Relaxed structures from a DFT study of randomly placed Cl atoms on Al sites in CuAl2 (I4/mcm); 2.9 per 100 lattice sites, or 4% of the Al sites

They can include metastable forms, forms that only their symmetry keeps from distorting, and reference structures, such as a clean host or a free molecule. Many lattices were held, and may come from another functional. Learned potentials proposed many of the starting structures, and made any amorphous part.

A periodic cell (134 Al, 6 Cl and 70 Cu atoms), relaxed in PBEsol with the lattice free:
210
Lattice="-12.0403 -6.0451 4.8385 -6.0468 12.1263 -4.8599 -3.015 -9.0798 -12.1229" pbc="T T T"
Cu -9.089 3.063 -15.768
Al -8.036 -0.873 -14.638
Al -10.04 0.953 -14.57
Cu -9.067 3.076 -13.357
Cu -8.835 -2.777 -13.337
Cu -12.055 0.056 -13.349
Al -15.913 -0.813 -12.261
Al -14.038 1.064 -12.151
Al -4.011 -6.971 -12.133
Al -14.07 -5.095 -12.074
Al -7.817 -4.78 -12.093
Al -5.018 -3.992 -12.119
Al -6.883 -2.004 -12.083
Al -13.062 -1.92 -12.123
Al -10.016 -0.854 -12.087
Al -8.075 1.035 -12.071
Al -11.069 2.062 -12.143
Al -11.286 -3.863 -11.901
Cu -9.08 -2.966 -10.958
Cu -9.057 -9.097 -10.918
Cu -12.03 -6.079 -10.894
Cu -18.038 -6.017 -10.949
Cu -6.026 -6.035 -10.922
Cu -14.957 -3.019 -10.916
Cu -12.093 0.051 -10.908
Cu -6.015 0.056 -10.924
Cu -9.056 3.101 -10.948
Cl -17.632 -2.579 -10.693
Al -8.106 -7.026 -9.822
Al -9.964 -5.059 -9.817
Al -8.12 -0.912 -9.785
Al -9.97 -11.19 -9.749
Al -13.079 -10.131 -9.713
Al -6.988 -10.056 -9.736
Al -11.188 -8.233 -9.656
Al -17.062 -8.052 -9.718
Al -5.096 -8.101 -9.721
Al -14.081 -7.061 -9.713
Al -15.929 -5.14 -9.668
Al -19.256 -4.156 -9.689
Al -6.945 -3.926 -9.658
Al -11.115 -2.018 -9.686
Al -5.068 -2.004 -9.686
Al -14.159 -0.959 -9.685
Al -16.102 0.964 -9.696
Al -10.036 1.006 -9.745
Al -13.033 2.071 -9.677
Al -6.984 2.122 -9.738
Al -11.103 3.981 -9.724
Al -8.009 5.058 -9.737
Al -12.991 -3.992 -9.637
Al -4.098 -4.973 -9.519
Cu -12.022 -12.116 -8.494
Cu -15.062 -9.062 -8.49
Cu -9.034 -9.143 -8.53
Cu -6.147 -6.113 -8.509
Cu -18.048 -6.001 -8.51
Cu -12.073 -6.045 -8.49
Cu -15.024 -3.073 -8.492
Cu -9.052 -3.035 -8.517
Cu -12.082 0.009 -8.502
Cu -18.198 0.087 -8.498
Cu -6.059 0.055 -8.52
Cu -15.106 3.013 -8.522
Cu -9.058 3.021 -8.543
Cu -5.991 5.954 -8.512
Al -16.121 -1.034 -7.456
Al -8.149 -5.12 -7.394
Al -3.94 -0.83 -7.359
Al -13.318 -13.831 -7.311
Al -14.142 -11.081 -7.281
Al -11.08 -10.038 -7.314
Al -6.977 -8.225 -7.342
Al -13.051 -8.108 -7.257
Al -16.014 -7.011 -7.274
Al -4.027 -6.973 -7.297
Al -14.098 -5.092 -7.265
Al -17.11 -3.94 -7.307
Al -11.156 -3.92 -7.276
Al -19.037 -2.021 -7.345
Al -13.038 -2.026 -7.292
Al -7.22 -1.816 -7.342
Al -10.038 -0.959 -7.284
Al -14.172 0.937 -7.292
Al -8.126 0.982 -7.323
Al -17.176 2.096 -7.288
Al -11.136 2.066 -7.315
Al -5.076 2.107 -7.285
Al -13.024 3.997 -7.28
Al -7.006 3.974 -7.333
Al -10.06 5.04 -7.308
Cl -9.846 -6.757 -7.188
Al -2.079 -4.997 -7.163
Al -8.185 6.942 -7.207
Cl -5.645 -3.419 -6.334
Cu -12.103 -11.951 -6.07
Cu -9.029 -9.147 -6.059
Cu -6.132 -6.234 -6.091
Cu -9.084 -3.059 -6.087
Cu -15.047 -3.016 -6.089
Cu -18.053 0.004 -6.111
Cu -12.07 0.01 -6.092
Cu -6.063 0.064 -6.106
Cu -15.097 3.034 -6.108
Cu -9.081 2.997 -6.135
Cu -12.067 6.052 -6.097
Cu -6.071 6.092 -6.094
Cu -9.049 9.092 -6.069
Cu -15.083 -9.056 -6.043
Cu -12.109 -6.031 -6.048
Cu -2.924 -2.93 -6.03
Al -15.976 0.925 -4.961
Al -8.115 5.033 -4.979
Al -16.028 -5.043 -4.869
Al -13.004 -3.963 -4.853
Al -11.09 -2.052 -4.874
Al -17.071 -2.036 -4.908
Al -14.098 -0.963 -4.888
Al -8.1 -0.961 -4.858
Al -10.026 0.951 -4.908
Al -3.99 1.049 -4.945
Al -13.032 2.048 -4.911
Al -7.009 2.11 -4.908
Al -11.11 3.978 -4.931
Al -5.086 4.027 -4.898
Al -14.082 5.112 -4.873
Al -10.008 7.041 -4.907
Al -6.961 8.199 -4.909
Al -14.219 -12.941 -4.791
Al -13.12 -10.034 -4.817
Al -11.178 -8.191 -4.776
Al -8.089 -7.078 -4.758
Al -14.107 -6.994 -4.839
Al -3.836 -5.145 -4.779
Al -10.051 -5.037 -4.763
Al -7.331 -4.355 -4.847
Al -4.811 -1.691 -4.842
Cl -18.514 2.688 -3.995
Cu -5.973 -6.062 -3.674
Cu -12.032 -6.031 -3.655
Cu -15.063 -2.997 -3.673
Cu -12.063 -0.024 -3.675
Cu -6.063 0.052 -3.666
Cu -15.038 3.046 -3.686
Cu -9.088 2.983 -3.711
Cu -3.032 3.053 -3.664
Cu -11.996 6.058 -3.671
Cu -5.911 6.128 -3.7
Cu -9.059 9.116 -3.662
Cu -15.072 -8.976 -3.608
Cu -9.015 -3.008 -3.638
Cu -3.172 -2.996 -3.618
Al -12.953 3.956 -2.578
Al -9.991 -7.02 -2.498
Al -14.057 -5.02 -2.46
Al -13.008 -2.058 -2.464
Al -10.019 -1.001 -2.46
Al -8.159 0.912 -2.534
Al -14.063 0.959 -2.462
Al -4.887 1.889 -2.481
Al -11.109 2.001 -2.491
Al -10.092 4.923 -2.465
Al -15.973 5.15 -2.457
Al -3.887 5.165 -2.511
Al -11.034 8.121 -2.473
Al -12.988 -8.059 -2.448
Al -8.089 -5.121 -2.356
Al -11.094 -3.961 -2.408
Al -5.114 -4.005 -2.407
Al -6.969 -2.065 -2.443
Al -15.997 -0.965 -2.441
Al -2.036 1.02 -2.438
Al -16.821 1.804 -2.423
Cl -7.961 6.153 -2.39
Al -14.06 7.038 -2.435
Al -1.211 -1.78 -2.341
Al -3.963 -0.913 -2.334
Cl -6.468 3.467 -1.559
Cu -15.054 -2.98 -1.251
Cu -15.027 3.056 -1.26
Cu -12.041 -6.029 -1.231
Cu -9.029 -3.035 -1.221
Cu -12.047 -0.019 -1.24
Cu -6.054 -0.025 -1.235
Cu -9.171 2.954 -1.223
Cu -3.003 3.066 -1.236
Cu -11.997 6.082 -1.24
Al -10.863 -7.888 -0.054
Al -14.129 -6.865 -0.068
Al -17.097 4.042 -0.074
Al -13.783 4.814 -0.114
Al -9.962 -5.076 -0.01
Al -13.014 -3.959 -0.026
Al -6.959 -4.021 -0.009
Al -11.085 -2.067 -0.021
Al -5.07 -2.07 -0.019
Al -14.076 -0.976 -0.023
Al -8.1 -1.005 -0.014
Al -10.023 0.912 -0.008
Al -15.926 0.975 0.016
Al -3.998 0.995 -0.026
Al -7.26 1.764 0.025
Al -12.952 2.041 -0.016
Al -2.114 -0.904 0.11
Cu -12.031 -6.008 1.199
Cu -9.009 -3.044 1.197
Cu -12.044 -0.006 1.193
Al -11.107 -3.925 2.32
Al -13.014 -2.016 2.393
Cu -12.024 -6.02 3.625

A periodic cell (134 Al, 6 Cl and 70 Cu atoms), relaxed in PBEsol with the lattice free:
210
Lattice="-2.9831 -3.0601 -12.1723 -3.0005 -15.0926 2.3874 -15.0693 3.0463 2.4763" pbc="T T T"
Cu -2.933 -3.088 -10.962
Cu -5.975 -6.059 -10.944
Cu -9.035 -3.148 -10.915
Al -6.889 -10.001 -9.824
Al -5.005 -8.081 -9.771
Al -8.042 -7.007 -9.774
Al -6.834 -16.119 -9.737
Al -7.953 -13.107 -9.695
Al -9.871 -11.261 -9.655
Al -10.874 -7.925 -9.677
Al -10.009 -5.122 -9.689
Al -3.934 -5.105 -9.744
Al -6.982 -4.065 -9.713
Al -13.016 -4.025 -9.701
Al -11.05 -2.171 -9.719
Al -5.008 -2.198 -9.747
Al -14.03 -0.981 -9.696
Cu -8.919 -15.235 -8.535
Cu -11.941 -12.222 -8.525
Cu -5.964 -12.113 -8.523
Cu -9.038 -9.086 -8.537
Cu -15.131 -9.006 -8.516
Cu -12.062 -6.082 -8.481
Cu -5.98 -6.081 -8.5
Cu -18.055 -5.981 -8.494
Cu -9.033 -3.119 -8.476
Cu -2.972 -3.065 -8.513
Cu -15.024 -3.02 -8.481
Al -13.761 -10.837 -7.578
Al -12.921 -14.305 -7.36
Al -6.813 -14.271 -7.39
Al -10.154 -13.424 -7.372
Al -7.715 -10.806 -7.365
Al -11.043 -10.061 -7.35
Al -4.993 -9.995 -7.44
Al -7.01 -8.052 -7.401
Al -3.855 -6.949 -7.388
Al -11.043 -16.223 -7.309
Al -18.943 -14.134 -7.324
Al -20.084 -11.044 -7.32
Al -17.174 -9.955 -7.341
Al -12.982 -8.121 -7.298
Al -19.017 -8.034 -7.305
Al -16.019 -6.981 -7.271
Al -14.094 -5.078 -7.27
Al -8.059 -5.118 -7.281
Al -11.086 -4.053 -7.263
Al -17.076 -3.964 -7.279
Al -5.002 -4.029 -7.314
Al -16.042 -1.046 -7.252
Al -9.976 -7.003 -7.222
Al -7.008 -2.206 -7.23
Al -12.993 -2.131 -7.224
Al -10.005 -1.108 -7.249
Cl -15.429 -12.499 -6.315
Cu -14.994 -15.293 -6.086
Cu -9.013 -15.344 -6.116
Cu -12.004 -12.16 -6.106
Cu -18.143 -12.067 -6.104
Cu -5.767 -11.984 -6.103
Cu -15.032 -9.065 -6.098
Cu -8.969 -9.031 -6.076
Cu -12.059 -6.084 -6.059
Cu -18.039 -6 -6.06
Cu -6.017 -6.003 -6.074
Cu -2.987 -3.036 -6.087
Cu -9.077 -3.115 -6.036
Cu -15.043 -3.036 -6.044
Cu -12.066 -0.048 -6.04
Cl -8.533 -12.475 -5.795
Al -6.944 -16.118 -4.953
Al -11.085 -14.33 -4.953
Al -4.993 -14.119 -4.978
Cl -5.264 -8.249 -4.962
Al -20.041 -13.14 -4.863
Al -10.207 -10.89 -4.873
Al -13.001 -10.064 -4.889
Al -18.958 -9.989 -4.912
Al -6.88 -9.966 -4.883
Al -17.068 -8.058 -4.871
Al -11.081 -8.102 -4.856
Al -14.084 -7.046 -4.874
Al -15.96 -5.077 -4.856
Al -5.025 -2.117 -4.892
Al -17.17 -14.262 -4.793
Al -13.77 -13.406 -4.813
Al -3.786 -11.111 -4.833
Al -16.26 -10.836 -4.816
Al -8.128 -6.948 -4.844
Al -10.047 -5.111 -4.818
Al -3.971 -5.021 -4.831
Al -13.02 -4.029 -4.85
Al -7.017 -3.998 -4.838
Al -11.117 -2.095 -4.811
Al -17.049 -2.013 -4.818
Al -8.146 -1.103 -4.845
Al -14.109 -0.989 -4.819
Al -15.999 0.95 -4.798
Cu -9.071 -15.241 -3.684
Cu -18.041 -12.107 -3.668
Cu -12 -12.118 -3.653
Cu -5.868 -12.002 -3.682
Cu -2.862 -9.028 -3.665
Cu -15.011 -9.083 -3.638
Cu -8.998 -9.096 -3.635
Cu -12.074 -6.076 -3.628
Cu -17.958 -6.037 -3.645
Cu -6.058 -5.95 -3.615
Cu -9.081 -3.08 -3.604
Cu -15.048 -3.021 -3.62
Cu -2.988 -2.952 -3.644
Cu -6.125 -0.245 -3.625
Cu -12.096 -0.024 -3.599
Al -6.972 -14.131 -3.023
Al -5.036 -16.047 -2.534
Al -10.319 -13.483 -2.472
Al -16.009 -13.068 -2.457
Al -3.808 -13.034 -2.526
Al -11.175 -3.978 -2.495
Al -14.1 -11.17 -2.437
Al -7.669 -10.81 -2.44
Al -11.114 -10.046 -2.385
Al -4.936 -9.945 -2.425
Al -13.018 -8.112 -2.431
Al -6.97 -8.074 -2.441
Al -15.967 -7.026 -2.431
Al -10.02 -7.028 -2.395
Al -3.873 -6.907 -2.402
Al -14.112 -5.053 -2.405
Al -8.121 -5.105 -2.379
Al -1.998 -4.97 -2.435
Al -5.046 -3.967 -2.407
Al -17.104 -3.925 -2.431
Al -13.042 -2.029 -2.372
Al -0.945 -1.999 -2.428
Al -4.131 -1.058 -2.39
Al -10.072 -1.038 -2.373
Al -16.029 -0.941 -2.402
Al -14.101 0.974 -2.386
Al -13.033 -14.241 -2.313
Al -17.078 -10.046 -2.345
Al -7.06 -2.164 -2.349
Cu -5.734 -11.927 -1.266
Cu -2.955 -8.996 -1.254
Cu -12.073 -12.15 -1.211
Cu -18.053 -12.086 -1.228
Cu -15.034 -9.094 -1.203
Cu -9.057 -9.061 -1.178
Cu -12.089 -6.055 -1.196
Cu -5.995 -6.043 -1.217
Cu -9.086 -3.063 -1.168
Cu -15.078 -2.972 -1.195
Cu -3.01 -2.957 -1.204
Cu -6.089 -0.101 -1.175
Cu -12.069 0.009 -1.163
Cl -8.651 -12.547 -1.003
Cl -5.915 -13.997 -0.173
Al -11.241 -8.201 -0.084
Al -14.105 -13.072 0.002
Al -15.979 -11.133 0.001
Al -10.197 -11.003 0.047
Al -3.834 -11.027 0.021
Al -13.097 -10.153 0.013
Al -4.978 -8.077 0.01
Al -17.014 -8.018 0.021
Al -7.756 -7.326 0.019
Al -14.152 -7.038 -0.02
Al -2.022 -6.953 -0.025
Al -15.958 -5.011 0.048
Al -3.959 -5.035 0.004
Al -10.352 -4.787 0
Al -7.015 -4.01 0.022
Al -13.063 -3.912 0.004
Al -0.952 -3.931 -0.024
Al -14.126 -0.9 0.041
Al -2.006 -0.95 0.029
Al -11.166 -14.26 0.08
Al -6.839 -10.012 0.066
Al -5.094 -2.113 0.057
Al -11.126 -2.002 0.061
Al -8.114 -1.012 0.052
Al -10.005 0.952 0.053
Cu -18.007 -12.079 1.204
Cu -12.052 -12.124 1.239
Cu -5.889 -12.021 1.233
Cu -8.94 -9.285 1.239
Cu -15.039 -9.069 1.243
Cu -2.972 -8.993 1.199
Cu -12.255 -5.987 1.227
Cu -5.991 -6.05 1.221
Cu -15.063 -2.94 1.243
Cu -9.087 -3.016 1.265
Cu -12.051 0.055 1.262
Cl -9.469 -6.479 1.494
Al -10.005 -13.153 2.413
Al -15.949 -12.975 2.419
Al -8.051 -11.304 2.383
Al -17.111 -10.032 2.41
Al -16.02 -6.964 2.427
Al -7.024 -14.208 2.498
Al -11.083 -10.016 2.509
Al -13 -8.06 2.482
Al -14.175 -4.98 2.489
Al -11.202 -3.887 2.525
Al -13.047 -1.96 2.464
Al -14.071 1.002 2.471
Al -13.982 -11.008 2.594
Cu -15.101 -8.977 3.647
Cu -17.993 -12.054 3.654
Cu -11.973 -12.134 3.658

A periodic cell (134 Al, 6 Cl and 70 Cu atoms), relaxed in PBEsol with the lattice free:
210
Lattice="12.1121 -6.0332 0.004 -3.027 -9.0557 12.0836 -3.0594 -9.1045 -12.1279" pbc="T T T"
Cu -3.014 -9.049 -10.879
Al 3.954 -13.093 -9.727
Al 2.034 -11.167 -9.692
Al -0.987 -10.019 -9.703
Al 6.999 -14.254 -9.581
Cu 3.025 -15.145 -8.503
Cu -0.027 -12.106 -8.493
Cu 6.043 -12.132 -8.49
Cu 3.007 -9.099 -8.476
Cu -2.997 -9.001 -8.451
Al 5.019 -14.094 -7.295
Al 2.051 -13.087 -7.307
Al 8.093 -13.028 -7.255
Al 3.969 -11.162 -7.303
Al 6.997 -10.063 -7.284
Al 0.975 -10.031 -7.282
Al -0.943 -8.097 -7.252
Al -0.938 -14.124 -7.249
Al -1.817 -10.894 -7.187
Al 6.961 -15.934 -7.14
Al -3.838 -13.045 -6.883
Cu 6.154 -18.04 -6.052
Cu 3.059 -15.112 -6.061
Cu 0.069 -12.074 -6.053
Cu 6.034 -12.076 -6.064
Cu 3.01 -9.084 -6.061
Cu -3.022 -9.029 -6.047
Cu -0.035 -6.065 -6.047
Al 3.956 -13.002 -4.953
Al 8.217 -17.16 -4.899
Al 8.078 -11.143 -4.873
Al 5.061 -10.035 -4.853
Al 3.956 -7.026 -4.865
Al 6.94 -20.214 -4.768
Al 2.187 -17.191 -4.814
Al -0.863 -16.005 -4.802
Al 5.125 -16.048 -4.81
Al 1.02 -14.109 -4.846
Al 7.016 -14.122 -4.809
Al -1.952 -13.051 -4.82
Al 2.068 -11.104 -4.837
Al -0.926 -9.99 -4.767
Al 0.958 -8.098 -4.843
Al 6.975 -8.099 -4.846
Al -2.083 -7.007 -4.837
Al -1.045 -4.03 -4.848
Cu 9.005 -9.094 -3.659
Cu 6.056 -18.132 -3.644
Cu 3.052 -15.111 -3.644
Cu 9.073 -15.079 -3.621
Cu -2.957 -15.048 -3.637
Cu 0.042 -12.061 -3.634
Cu 6.036 -12.084 -3.646
Cu 3.013 -9.062 -3.644
Cu -0.062 -6.07 -3.627
Al 4.799 -19.961 -2.508
Al 2.036 -19.075 -2.453
Al 7.306 -16.356 -2.48
Al 4.796 -13.857 -2.487
Al -3.911 -13.041 -2.49
Al 8.177 -12.946 -2.491
Al 3.912 -11.095 -2.454
Al 6.977 -10.009 -2.479
Al -0.942 -8.123 -2.457
Al 11.038 -8.14 -2.46
Al 8.084 -7.058 -2.459
Al 3.842 -5.219 -2.484
Al 3.971 -17.168 -2.441
Al -2.117 -17.146 -2.431
Al 0.997 -16.07 -2.427
Al -0.89 -14.13 -2.445
Al 2.021 -13.049 -2.414
Al -2.014 -11.15 -2.431
Al 10.069 -11.073 -2.418
Al 0.968 -10.033 -2.418
Al 5.043 -8.127 -2.45
Al 1.942 -7.087 -2.427
Al 0.872 -4.016 -2.428
Cl 6.413 -21.564 -1.455
Cu 2.959 -21.202 -1.255
Cu -0.039 -18.121 -1.249
Cu 6.06 -18.149 -1.217
Cu -2.861 -15.082 -1.22
Cu 2.993 -15.101 -1.208
Cu 0 -12.09 -1.201
Cu 5.943 -11.939 -1.232
Cu -2.891 -9.13 -1.218
Cu 2.99 -9.051 -1.215
Cu 9.024 -9.097 -1.226
Cu 6.053 -6.178 -1.231
Cu -0.045 -6.059 -1.194
Cu 2.883 -2.993 -1.225
Cl 6.423 -14.715 -0.932
Al -2.087 -7.108 -0.055
Al 2.061 -5.072 -0.067
Al -0.936 -3.916 -0.086
Al 4.737 -22.475 0.012
Al 1.126 -20.031 0.014
Al 7.326 -19.934 0.046
Al -2.097 -19.096 0.014
Al 3.963 -19.132 -0.01
Al -3.952 -17.224 0.042
Al 2.036 -17.187 -0.011
Al 8.196 -17.225 0.046
Al 4.847 -16.314 0.047
Al -0.939 -16.106 0.02
Al 0.957 -14.154 0.009
Al -1.994 -13.073 0.016
Al 8.014 -11.212 -0.045
Al 2.001 -11.066 0.019
Al -0.895 -10.059 0.042
Al 4.989 -9.992 0.002
Al 6.979 -8.16 -0.035
Al 0.959 -8.093 0.027
Al 4.003 -6.991 -0.024
Al 8.119 -5.187 0.013
Al 3.861 -12.991 0.067
Al 0.965 -2.034 0.08
Al 10.059 -7.134 0.152
Cu 2.995 -21.202 1.183
Cu -0.002 -18.178 1.191
Cu 6.03 -18.168 1.205
Cu -3.005 -15.141 1.197
Cu 3.001 -15.14 1.217
Cu 0.026 -12.12 1.236
Cu 5.92 -12.046 1.191
Cu -2.953 -9.182 1.205
Cu 8.953 -9.194 1.181
Cu 3.004 -9.031 1.217
Cu 0.015 -6.066 1.218
Cu 6.082 -6.067 1.185
Cu 3.003 -2.976 1.208
Al 9.978 -11.297 1.971
Al 7.716 -13.452 2.09
Al 6.845 -9.973 2.32
Al 2.152 -6.969 2.344
Al 8.084 -7.027 2.345
Al 4.088 -5.018 2.315
Al 5.079 -20.24 2.405
Al -2.066 -17.2 2.395
Al -5.075 -16.059 2.378
Al 0.949 -16.109 2.418
Al 7.006 -16.129 2.407
Al -0.963 -14.162 2.432
Al 5.039 -14.204 2.393
Al 2.056 -13.083 2.439
Al -2.049 -11.192 2.359
Al 3.937 -11.123 2.424
Al -0.927 -8.159 2.426
Al 5.03 -8.011 2.42
Al 1.176 -4.182 2.389
Al 2.065 -19.118 2.457
Al 3.951 -17.221 2.488
Al -3.977 -13.06 2.503
Al 0.986 -10.035 2.466
Cl -0.743 -2.824 3.166
Cu 6.033 -18.156 3.62
Cu -3.027 -15.135 3.618
Cu 3.008 -15.142 3.632
Cu 9.081 -15.08 3.621
Cu 5.996 -12.133 3.585
Cu 8.939 -8.928 3.634
Cu 0.073 -6.105 3.646
Cu 0.025 -12.099 3.654
Cu 3.089 -9.09 3.65
Cl 8.912 -11.459 4.011
Al 6.995 -20.204 4.817
Al 2.037 -17.191 4.829
Al 8.039 -17.165 4.838
Al -0.988 -16.094 4.813
Al 5.073 -16.08 4.818
Al 0.954 -14.197 4.817
Al 6.995 -14.141 4.824
Al -2.131 -13.09 4.826
Al 4.017 -13.133 4.81
Al 2.156 -11.192 4.818
Al -1.282 -10.346 4.816
Al 5.188 -10.076 4.794
Al 1.363 -7.819 4.827
Al 7.052 -8.051 4.916
Al -1.844 -7.214 4.925
Al 4.075 -6.932 4.868
Cu 6 -18.151 6.027
Cu 2.972 -15.127 6.038
Cu -0.093 -12.267 6.048
Cu 6.002 -12.126 6.022
Cu 9.026 -15.105 6.061
Cu 3.275 -9.003 6.053
Cu 0.058 -6.052 6.09
Cl 0.361 -9.415 6.273
Al 7.15 -10.096 7.03
Al 6.96 -16.104 7.217
Al 5.057 -14.178 7.164
Al 3.944 -11.104 7.248
Al -1.043 -14.224 7.276
Al 1.988 -13.022 7.271
Al 8.067 -13.019 7.256
Al -2.181 -11.21 7.313
Al -1.326 -7.747 7.62
Cu 2.952 -15.081 8.443
Cu 6.008 -12.053 8.434
Cu 8.968 -15.169 8.474
Cu -0.135 -12.17 8.463
Cu 3.126 -8.954 8.463
Al 1.669 -10.725 9.23
Al 6.95 -14.215 9.606
Al 4.208 -13.31 9.607
Al -1.045 -9.986 9.67
Cu 8.992 -15.267 10.912
Cl 2.5 -12.338 11.033
